Computed values

- Co2(AsO4)Cl [P2_1/m]: r2SCAN+U heat of formation -1.37 eV/atom
- Au5S2Br [Cmme]: r2SCAN+rVV10 heat of formation -0.06 eV/atom
- Cs2KAlF6 [P1]: r2SCAN heat of formation -3.41 eV/atom
- KMnOCl2 [I4/mcm]: r2SCAN+U heat of formation -1.76 eV/atom
- ZrRhAs [F-43m]: r2SCAN heat of formation -1.16 eV/atom
- Rh2MnGe [I4/mmm]: PBE heat of formation -0.43 eV/atom
- Hf2Zr2Ag5 [I4/mmm], no spin: r2SCAN heat of formation -0.07 eV/atom
- MnTcO3 [Pnma]: r2SCAN+U+rVV10 heat of formation -1.86 eV/atom